{"formula": "tetragonal Mg5PdCu4", "sg": "No. 123", "xc": "PET-OMat-S (machine-learned potential)", "second-order elastic constant C44 [GPa]": 57.35, "Poisson's ratio (Hill)": 0.302, "vL (polycrystal) [km s⁻¹]": 4.735, "transverse acoustic velocity vT in polycrystalline form [km s⁻¹]": 2.521, "Debye temperature derived from elastic moduli [K]": 335.1}
{"formula": "KLiS", "sg": "P63/mmc", "case": "(11-20) surface, 10.4 Å film", "xc": "HSE06 hybrid DFT", "mean nearest-neighbour (NN) spacing [Å]": 2.564, "film thickness measured between the outermost atomic centers [Å]": 8.657, "shortest interatomic contact [Å]": 2.205}
{"formula": "trigonal InAl2PSb2", "sg": "No. 156", "case": "neutral Al on the Sb site (next to 1 Al and 3 In), 54-atom cell, chemical potentials of the pure elements", "xc": "DFT (PBEsol)", "defect formation energy [eV]": 1.11}
{"formula": "PtTa2Se6", "case": "W incorporated on the Ta sublattice in a sheet, 1 of 6 replaced", "xc": "r²SCAN+SOC", "N(E) within ~0.4 eV of EF [states/eV per atom]": 0.182}
{"formula": "tetragonal Y8InSe4", "sg": "No. 87", "case": "(101) facet, 11.3 Å slab", "xc": "r2SCAN meta-GGA", "mean nearest-neighbour (NN) spacing [Å]": 2.823, "film thickness measured between the outermost atomic centers [Å]": 10.46, "shortest interatomic contact [Å]": 2.740}
{"formula": "monoclinic Y4Co4Ga", "sg": "No. 12", "xc": "DFT (PBEsol)", "calculated band-gap energy [eV]": 0.00}
{"formula": "BaAgSbSe3", "sg": "P21/m", "case": "(110) surface, 11.3 Å film", "xc": "optPBE-vdW", "VBM depth below vacuum [eV]": 4.48}
{"formula": "hexagonal Ti4AuC2Sb", "sg": "No. 187", "case": "(11-20) facet, 4.7 Å slab", "xc": "HSE06 hybrid DFT", "calculated band-gap energy [eV]": 0.00}
{"formula": "monoclinic Au9Sn", "sg": "No. 12", "case": "(010) facet, 4.2 Å slab", "xc": "PET-OMat-S (machine-learned potential)", "specific surface energy [J m⁻²]": 0.77}
{"formula": "FePt2Ni", "sg": "P4/mmm", "case": "Al substituting for Ni, 1 in 8", "xc": "DFT (PBEsol)", "unit-cell parameter a [Å]": 3.830, "unit cell dimension c [Å]": 3.621, "⟨dNN⟩ (dopant site, 12-fold coordination) [Å]": 2.683, "change in average atomic volume [%]": 0.619}
{"formula": "rhombohedral Ca3Co2O6", "sg": "No. 167", "case": "Pt incorporated on the Co sublattice (site 1 of 2), 1 of 8 replaced", "xc": "AK13", "total spin magnetic moment of the cell [μ_B]": 11, "largest local spin magnetic moment μ_spin [μ_B]": 2.798}
{"formula": "tetragonal Ba10Bi4O3", "sg": "No. 139", "case": "Si incorporated on the Bi sublattice (9-fold site), 1 of 8 replaced", "xc": "optB88-vdW", "remark": "doubtful: it includes the strain energy of another functional's geometry", "substitution energy E_sub [eV]": 1.49}
{"formula": "tetragonal Sr2Pd4Ga3Al", "sg": "No. 115", "case": "neutral Pd on the Ga site (4-fold site), 40-atom cell, chemical potentials of the pure elements", "xc": "DFT (PBEsol)", "defect formation energy [eV]": 0.49}
{"formula": "tetragonal Cs2PtH4", "sg": "No. 136", "case": "(100) facet, 6.1 Å slab", "xc": "HSE06 hybrid DFT", "calculated band-gap energy [eV]": 3.99}
{"formula": "tetragonal Nb5Se4", "sg": "No. 87", "case": "Re incorporated on the Nb sublattice (7-fold site), 1 of 15 replaced", "xc": "TASK", "N(E) within ~0.4 eV of EF [states/eV per atom]": 0.511}
{"formula": "CdInPSe", "sg": "R3m", "xc": "DFT (PBEsol)", "calculated band-gap energy [eV]": 0.45}